{"compound": "Rb4KF5", "space_group": "I4/m", "method": "r2SCAN", "E_form [eV/atom]": -2.88}
{"compound": "La5Mg4Al", "space_group": "P4/mmm", "method": "r2SCAN", "E_form [eV/atom]": -0.18}
{"compound": "FrAcMnSe3", "space_group": "No. 63", "method": "r²SCAN+rVV10", "E_form [eV/atom]": -1.68}
{"compound": "LaScAgZn", "space_group": "No. 216", "method": "r2SCAN", "E_form [eV/atom]": -0.23}
{"compound": "Co2PaUO8", "space_group": "I-4m2", "method": "r²SCAN+U", "E_form [eV/atom]": -2.60}
{"compound": "Ca3MgCu3", "space_group": "P21/m", "method": "r2SCAN", "E_form [eV/atom]": -0.09}
{"compound": "Mn5As4", "space_group": "Cmc21", "method": "r2SCAN", "E_form [eV/atom]": -0.42}
{"compound": "CaY3Pt4", "space_group": "No. 139", "method": "r2SCAN", "E_form [eV/atom]": -1.21}